DFT results

[AM05] Pt₅Ag₃ (Cmmm) (remark: doubtful: it includes the strain energy of another functional's geometry): formation energy = 0.06 eV per atom
[HSE06] Ba₂TlVO₆ (I4/m) (remark: doubtful): formation energy = -2.19 eV per atom
[LAK] YWN3 (Pm) (remark: doubtful: it includes the strain energy of another functional's geometry): formation energy = -1.16 eV per atom
[r2SCAN] Pb₂SnS₂Te (P3̄m1): formation energy = -0.50 eV per atom
[MACE-MPA-0 (machine-learned potential)] Mg6HgSe3Te4 (R3m): formation energy = -0.91 eV per atom
[PET-OMat-S (machine-learned potential)] TaGe₂ (I4/mcm): formation energy = 0.01 eV per atom
[AM05] AuAs3O8 (C2/m) (remark: doubtful: it relaxed to a cell whose proportions differ from the given one's by over 8%): formation energy = -0.73 eV per atom
[SCAN+rVV10] Sn₂ZrSiO₆ (R3) (remark: doubtful: it includes the strain energy of another functional's geometry): formation energy = -2.49 eV per atom
[MACE-MPA-0 (machine-learned potential)] K2NaTa3O9 (P-3m1): formation energy = -2.81 eV per atom
[MACE-MPA-0 (machine-learned potential)] AgGeTaO₅ (C2/c): formation energy = -2.04 eV per atom
[optPBE-vdW] MgZnZr₂Bi₂ (Imma): formation energy = -0.33 eV per atom
[TPSS] CdZn₄O₅ (R3m) (remark: doubtful: it includes the strain energy of another functional's geometry): formation energy = -1.31 eV per atom